Crystal  Symmetry  Functional  Result
Al2As4BaSr2  #12  r2SCAN+rVV10  pressure derivative of the band gap -147 meV/GPa; calculated volumetric deformation potential of the energy gap 4.17 eV; calculated dE_g^dir/d ln V 3.70 eV; bulk modulus under hydrostatic loading 28.4 GPa
Mg2O6TeZn  #146  r²SCAN  pressure derivative of the band gap 32.1 meV/GPa; calculated volumetric deformation potential of the energy gap -4.67 eV; calculated dE_g^dir/d ln V -4.57 eV; bulk modulus under hydrostatic loading 146 GPa
AlFO4Sr3  #140  r²SCAN  pressure derivative of the band gap 89.8 meV/GPa; calculated volumetric deformation potential of the energy gap -8.98 eV; calculated dE_g^dir/d ln V -8.97 eV; bulk modulus under hydrostatic loading 99.9 GPa
B2GeMnO6  #148  r2SCAN+U  pressure derivative of the band gap 10.2 meV/GPa; calculated volumetric deformation potential of the energy gap -1.63 eV; calculated dE_g^dir/d ln V -1.63 eV; relative change in magnetic moment per unit volumetric strain, (dM/M)/(dV/V) 0.03; bulk modulus under hydrostatic loading 159 GPa
Cd4MgO5  #87  r²SCAN  pressure derivative of the band gap 17.7 meV/GPa; calculated volumetric deformation potential of the energy gap -2.64 eV; calculated dE_g^dir/d ln V -4.00 eV; bulk modulus under hydrostatic loading 149 GPa
Cs4F12Fe2KLi  #166  r2SCAN+U  pressure derivative of the band gap -7.6 meV/GPa; calculated volumetric deformation potential of the energy gap 0.27 eV; calculated dE_g^dir/d ln V 0.27 eV; relative change in magnetic moment per unit volumetric strain, (dM/M)/(dV/V) 0.00; bulk modulus under hydrostatic loading 34.8 GPa
MgS4Zn3  #6  r²SCAN  pressure derivative of the band gap 60.6 meV/GPa; calculated volumetric deformation potential of the energy gap -4.40 eV; calculated dE_g^dir/d ln V -4.40 eV; bulk modulus under hydrostatic loading 72.7 GPa
BaFO2Sb  #63  r²SCAN  pressure derivative of the band gap -11.6 meV/GPa; calculated volumetric deformation potential of the energy gap 0.62 eV; calculated dE_g^dir/d ln V 0.67 eV; bulk modulus under hydrostatic loading 53.2 GPa
Al2AsP  I-42d  r²SCAN  pressure derivative of the band gap -18.4 meV/GPa; calculated volumetric deformation potential of the energy gap 1.53 eV; calculated dE_g^dir/d ln V 1.53 eV; bulk modulus under hydrostatic loading 83.1 GPa
BiCaPSr2  #123  r2SCAN+rVV10  pressure derivative of the band gap 50.7 meV/GPa; calculated volumetric deformation potential of the energy gap -1.83 eV; calculated dE_g^dir/d ln V -1.83 eV; bulk modulus under hydrostatic loading 36.1 GPa
Ba3GeO5  #140  r²SCAN  pressure derivative of the band gap 38.5 meV/GPa; calculated volumetric deformation potential of the energy gap -2.98 eV; calculated dE_g^dir/d ln V -2.98 eV; bulk modulus under hydrostatic loading 77.4 GPa
YRuO4  P21/c  r²SCAN  pressure derivative of the band gap -4.4 meV/GPa; calculated volumetric deformation potential of the energy gap 0.74 eV; calculated dE_g^dir/d ln V 0.74 eV; relative change in magnetic moment per unit volumetric strain, (dM/M)/(dV/V) 0.30; bulk modulus under hydrostatic loading 167 GPa